First-principles data

| compound | symmetry | case | functional | remark | result |
|---|---|---|---|---|---|
| (110) surface of molybdenum with a 2×1 superstructure of oxygen in threefold hollows at half-monolayer coverage | - | Cl atom (in BCl2; bonded to B, and to Mo of the surface) of reacted BCl3 (split into BCl2 (on Mo and O) and Cl (on Mo)), coverage 0.89 × 10¹⁴ cm⁻² | PBEsol ΔSCF on r²SCAN+rVV10 geometries | not checked against measurements; other products may be lower | core-level Cl 2p3/2 binding-energy shift (relative to Cl bonded to B in gaseous BCl3, after adding the adsorbate-free surface's work function) -1.54 eV |
| [Co(C₅H₅N)(H₂O)₅]²⁺(aq) | - | octahedral, quartet, ligand bound by 1 ring N; ligand, in any protonation state: pyridine | ωB97M-V/SMD//B3LYP-D4 with no outer waters | - | intrinsic atomic orbital charge on Co 1.42 e; intrinsic atomic orbital charge on the pyridine ligand 0.13 e; mean intrinsic atomic orbital charge per water ligand 0.09 e; intrinsic atomic orbital charge on the most positive H 0.434 e; spin population on Co 2.79 |
| gaseous CoOI2⁻ | - | quintet, anion of: diiodooxocobalt | B2GP-PLYP-D3(BJ)//ωB97X-D3(BJ) | the triplet is spin-contaminated, so the true gap may differ much | electronic energy of the triplet relative to the quintet 1.17 eV |
| an O vacancy holding one H in amorphous In-Ga oxide (In:Ga = 1:2) | - | Fermi level at the conduction band minimum, against ½O2 and ½H2 | HISS | a learned potential made the glass; not checked against measurements; some of its traps are shallow in r2SCAN, and may ionise in a larger cell | standard deviation over sites of the formation energy (charge -1) 0.63 eV |
| rock-salt phase of MgO | - | (111) film clamped to the lattice of NbN, space group R-3m, pseudocubic axes a ≤ b ≤ c, single domain at 0 K and fixed strain | DFT (LDA) | not checked against measurements; r2SCAN+rVV10 misses the rise in permittivity seen in real (Be,Mg)O films | mean static permittivity 12.3; static permittivity normal to the film 12.0; static permittivity along a 12.3; static permittivity along b 12.3; static permittivity along c 12.3 |
| oxygen vacancy (V_O) in amorphous indium zinc oxide with In:Zn = 1:1 | - | simulation cell of 162 atoms, sample ID 3, Fermi level at the conduction band bottom, energies vs. ½O₂ | HISS | a learned potential made the glass; not checked against measurements; the highest saddle's energy is only estimated | lowest formation energy plus long-range migration barrier (charge +2) 3.22 eV |
| monoclinic ZrO2 | P21/c | interstitial H next to interstitial O, charge 0, spin 1/2, about C1 symmetry, nucleus: Zr with 8 O at 2.06 to 2.31 Å, 2.2 Å from the atom with the most spin | DFT-HSE06 | this charge is never the stable one; the isotropic part lacks core polarization | axial ⁹¹Zr hyperfine coupling b (A∥ = a + 2b) 0.79 MHz |
| hydroxylated α-cristobalite SiO₂(101) (single silanols, 4.9 OH/nm²) | - | O atom (in C4H13N2OSn; bonded to H and Sn; accepting an H bond from O, donating an H bond to O) of the adsorbed product of the step O-Sn(NMe2)3* + H2O → O-Sn(NMe2)2(OH)* + HNMe2 (earlier: Sn(NMe2)4 binds at O-H and loses NMe2 as HNMe2), coverage 0.61 × 10¹⁴ cm⁻² | PBEsol ΔSCF on r²SCAN+rVV10 geometries | not checked against measurements; the product may have lower forms | core-level O 1s binding-energy shift (relative to O bonded to 2 H in gaseous H2O) -2.18 eV |
| substitutional F on the O site in amorphous Ga-Zn-O (Ga:Zn = 2:1) | - | O site, pre-defect bonds 1.80/1.84 Å to Ga and 2.13 Å to Zn, E_F = E_C, vs. ½F₂ and ½O₂ | DFT-r2SCAN | a learned potential made the glass; not checked against measurements; one site in one model; the ion has left its site, so it's more like an interstitial near a neutral vacancy | formation energy (charge -1) 0.12 eV |
| zinc-blende SiGe | F-43m | C on Si's site next to interstitial H, an ordered alloy, in its lowest form at each charge | DD-r²SCAN | not checked against measurements | relaxation volume (charge 0) -7.5 Å³; slope of the formation energy with tensile biaxial strain in the (001) plane (charge 0) 52 meV/%; slope of the formation energy with tensile strain under uniaxial stress along [110] (charge 0, minimum over orientations) -27 meV/%; slope of the formation energy with tensile strain under uniaxial stress along [110] (charge 0, maximum over orientations) 78 meV/% |
| anatase-type TiO₂ with Ti-site co-doping by 2 In and 2 Sb per 8 formula units | - | most favorable arrangement found, P2221 symmetry, no external stress | r²SCAN+rVV10 | not checked against measurements | mean bond length of In 2.129 Å; effective coordination number of In 6; mean bond length of Ti 1.951 Å; effective coordination number of Ti 5.8; mean bond length of Sb 1.983 Å; effective coordination number of Sb 6 |
| bare Ag(111) | - | ordered monolayer of the thiol C18H38S (R-SH → RS* + ½ H2, R = octadecyl), 3.97 molecules per nm², 2 per cell | rev-vdW-DF2 | without the metal adatoms that real thiolates bind | number of gauche bonds in the tails 0 per cell; mean number of bonds to the surface 2.5 per molecule; mean bond length from the molecule's S to the surface's Ag 2.58 Å |
| SiCl₄ adsorbed on the clean Ni(111) surface | - | coverage 1.20 per nm², reacted: split into SiCl2 (on Ni) and 2 × Cl (on Ni), 2 Si-Cl bonds opened | r²SCAN+rVV10 | this method missed its lab check; other products may be lower | reactive adsorption energy from the gas (negative if exothermic) -3.03 eV |
| amorphous Si₃₆F₈O₆₈ representing fluorosilicate glass (SiOF) with 7 at.% F | - | reaction Si-F + HCl → Si-Cl + HF of one molecule with one Si-F bond, single representative bond, r = 1.58 Å, attacked Si: r(Si-F) = 1.58 Å, r(Si-O) = 1.60/1.60/1.62 Å, leaving F: bound to 1 Si | PBE0-D3(BJ) on r²SCAN+rVV10 geometries | barely checked against measurements; the glass is a bond-switching model; probably about 0.2 eV too low, to judge by coupled cluster on molecules | transition-state energy (relative to the free gas and the empty glass) 1.66 eV; activation barrier (from the molecule's lowest state beside the bond) 2.09 eV |
| electron-impact dissociative attachment of WOCl₄ gas forming WOCl₃ and Cl⁻ | - | - | ωB97M-V//ωB97X-D3(BJ) | not checked against measurements | thermochemical threshold energy at 0 K -0.83 eV |
| ZrCl₂ → ZrCl + Cl (gas phase) | - | - | ωB97M-V//ωB97X-D3(BJ) | not checked against measurements; a ground state's spin is unsure | bond dissociation energy at 0 K 5.36 eV |
| amorphous phase of In-Ga-Zn-O with 5:1:3 cation stoichiometry | - | Zn atom (neighbours O at 1.95, 1.95, 1.95 and 2.05 Å; nearest metal In at 2.92 Å), undefected host, quenched structure no. 1 | LAK ΔSCF on r²SCAN geometries | not checked against measurements; a learned potential made the glass | core-level Zn 2p binding-energy shift (relative to its element's mean in the defect-free film) 0.15 eV |
| O diffusion along the (11-21)[1-100] symmetric tilt grain boundary in hcp Ru | - | - | DFT-r2SCAN | this method missed its lab check | segregation energy from its most stable site in bulk Ru (negative if bound) -0.60 eV |
| clean RuAl(110) | - | surface Al atom (bonded to 6 Ru and 4 Al, and to Cl of the adsorbate; level with the adsorbate-free surface's top heavy atom) beside reacted SiH3Cl (split into SiH (on Ru), 2 × H (on Ru) and Cl (on Al and Ru)), coverage 1.00 × 10¹⁴ cm⁻² | r²SCAN ΔSCF on r²SCAN+rVV10 geometries | its lab check passed, but had no case like this; other products may be lower | core-level Al 2p3/2 binding-energy shift (relative to the substrate's own line) 1.02 eV; initial-state part of the Al 2p3/2 shift (relative to the substrate's own line) 1.04 eV; final-state (screening) part of the Al 2p3/2 shift (relative to the substrate's own line) -0.02 eV |
| gas-phase dissociative electron attachment e⁻ + MoCp(CO)2 → Mo(CO)2⁻ + Cp | - | - | ωB97M-V//ωB97X-D3(BJ) | not checked against measurements | thermochemical threshold energy at 0 K 3.39 eV |
| heavily doped InGaZnO₄ (R3m) in which 3.1×10²¹ tin atoms per cm³ replace 25% of the indium atoms | - | gallium and zinc occupying different crystal layers, neutral dopant superlattice, r2SCAN cell parameters of the undoped host, SOC excluded | TASK on r²SCAN geometries | the same calculation in HSE06 missed its lab check | optical effective mass along c (undoped host with as many electrons in rigid bands) 1.07 m_e; optical effective mass perpendicular to c (undoped host with as many electrons in rigid bands) 0.549 m_e |
| gas-phase dissociative electron attachment e⁻ + HfCl4(OMe2) → HfCl3(OMe2) + Cl⁻ | - | - | ωB97M-V//ωB97X-D3(BJ) | not checked against measurements | thermochemical threshold energy at 0 K 1.54 eV |
| an adlayer of CH3 on Co/Si-terminated CoSi2(110) | - | 1.21 nm² cell | optB88-vdW//rev-vdW-DF2 | not checked against measurements; a forced packing, past saturation | mean adsorption energy per adsorbate (negative if bound) (13.2 per nm²) -1.28 eV |
| gas-phase reaction AuMe(NCMe) → AuMe + MeCN | - | NCMe: acetonitrile | ωB97M-V//PBE0-D3(BJ) | this method missed its lab check | bond dissociation enthalpy at 298 K 105.8 kJ/mol; Gibbs energy of reaction at 298 K and 1 bar 66 kJ/mol; Gibbs energy of reaction at 500 K and 1 bar 36 kJ/mol; Gibbs energy of reaction at 700 K and 1 bar 7 kJ/mol |